## WRu3 (space group Pmmm)
GGA-PBEsol results
lowest optical phonon at the zone centre (negative if imaginary): 87.41 cm⁻¹

## SrAg2Al2 (space group I4/mmm)
revPBE results
energy of formation: -0.3 eV/atom

## palladium platinum nickel silicide PdPtNi2Si4 (space group Pm, no. 6), +4.5% [010] uniaxial strain, lateral dimensions fixed
GGA-PBEsol results
density of states within about 0.2 eV of the Fermi level: 0.260 states/eV per atom
energy relative to the unstrained cell: 18.16 meV/atom
uniaxial stress, positive in tension: 9.466 GPa

## TiSTe, 2D slab, -0.75% in-plane uniaxial strain perpendicular to the shortest lattice vector
revPBE results
work function: 5.0 eV

## Ta2NbMoSe8 (space group Imm2), +3.6% biaxial strain in the (010) plane
optB88-vdW results
remark: doubtful
density of states within about 0.4 eV of the Fermi level: 0.595 states/eV per atom

## Hg2SSe (space group Cm, no. 8)
Stillinger-Weber (force field) results
bulk modulus: 59 GPa

## CoCu2Al intermetallic (space group Cmmm, no. 65)
DFT-LDA results
density of states within about 0.2 eV of the Fermi level: 0.751 states/eV per atom
mean Fermi velocity: 2.726 10⁵ m/s
spin polarisation near the Fermi level: -46.08 %
largest spin moment on one atom: 1.232 μB

## CdI2-type HfSe2, +3% (0001) biaxial strain, out-of-plane dimension fixed
DFT-LDA results
energy relative to the unstrained cell: 17.10 meV/atom
mean in-plane stress, positive in tension: 4.068 GPa
hole mass (harmonic mean over directions): 0.433 m_e

## cubic ReO3, [001] axis strained uniaxially by +2%
r²SCAN results
remark: without LO-TO splitting
top optical phonon: 684 cm-1

## Ni3Al2 intermetallic (space group P4/mmm, no. 123), +2.25% (001) biaxial strain, out-of-plane dimension fixed
GGA-PBEsol results
density of states within about 0.2 eV of the Fermi level: 0.714 states/eV per atom
spin polarisation near the Fermi level: -10.85 %
energy relative to the unstrained cell: 13.23 meV/atom
mean in-plane stress, positive in tension: 7.723 GPa

## Sn3Si7C2 (space group P3m1, no. 156), at a pressure of 4 GPa
GGA-PBEsol results
density of states within about 0.4 eV of the Fermi level: 0.234 states/eV per atom

## tungsten oxide WO3 (space group Pm-3m, no. 221), under biaxial strain of +2% in the (001) plane
PBE0@PBE results
computed smallest direct gap: 3.663 eV
observed: unstrained WO3 (P21/c): smallest direct gap 3.5 eV (direct optical gap, photoelectrochemical)